First-principles data

Crystal; Theory; Remark; Segregation energy from the same defect in bulk RuAl (negative if bound) [eV]
diffusion of the pair of substitutional Ag and a vacancy on Ru sites along the Σ3 (111)[1-10] symmetric tilt grain boundary in CsCl-type RuAl; r2SCAN; not checked against measurements; -1.16